DFT results

| Crystal | System | Theory | Remark | Result |
|---|---|---|---|---|
| the reaction cyclo[C(CH2CH3)CH2CH2CHCH]* → EtCpH* + H* on Rh(111) | EtCpH: 1-ethylcyclopentadiene | harmonic transition-state theory on optB88-vdW//rev-vdW-DF2 | the same calculation in rev-vdW-DF2 missed its lab check on barriers | log10 of the forward rate constant in s⁻¹ (200 °C) 9.3; log10 of the forward rate constant in s⁻¹ (300 °C) 9.9; log10 of the forward rate constant in s⁻¹ (400 °C) 10.3; log10 of the backward rate constant in s⁻¹ (300 °C, per site at unit coverages) 6.3 |
| splitting of surface-bound AlCl3 into surface-bound AlCl2 and Cl on the Al/Ni-terminated (110) face of NiAl already carrying 12.8 adsorbed aluminum atoms per square nanometer | lateral cell area: 0.94 nm² | harmonic transition-state theory on RPBE//rev-vdW-DF2 | the barrier may be too high, as the path starts above the reactants' lowest state; the surface itself rearranges; may be too fast, as any rise to the separated fragments isn't counted | log10 of the forward rate constant in s⁻¹ (200 °C) 7.0; log10 of the forward rate constant in s⁻¹ (300 °C) 8.1; log10 of the forward rate constant in s⁻¹ (400 °C) 8.8; log10 of the reaction probability per collision from the gas (300 °C) -0.6 |
| Al(CH3)2Cl2 + Ir(CO)3 → Ir(CH3)(CO)3 + Al(CH3)Cl2 reaction with all species adsorbed on Al/Ir-terminated IrAl(110) | - | harmonic transition-state theory on optB88-vdW//rev-vdW-DF2 | the same calculation in rev-vdW-DF2 missed its lab check on barriers; further bonds break past the saddle | log10 of the forward rate constant in s⁻¹ (200 °C, per site at unit coverages) 2.0; log10 of the forward rate constant in s⁻¹ (300 °C, per site at unit coverages) 4.1; log10 of the forward rate constant in s⁻¹ (400 °C, per site at unit coverages) 5.5; log10 of the backward rate constant in s⁻¹ (300 °C, per site at unit coverages) -3.1 |
| CH3CH2CH2CH3_ads → CH3CH2CH2CH2_ads + H_ads on silicon-terminated tetragonal WSi2(112) | - | harmonic transition-state theory on RPBE//rev-vdW-DF2 | the reactant is unbound in this method, so this means little | log10 of the forward rate constant in s⁻¹ (200 °C) -3.6; log10 of the forward rate constant in s⁻¹ (300 °C) -1.0; log10 of the forward rate constant in s⁻¹ (400 °C) 0.9 |